Calculated properties

## hcp Ho
r2SCANh results
remark: 4f moments left out
Ho spin moment: 0.40 μB
experimental value: ordered moment = 10 μB (hcp, for Ho, approximate)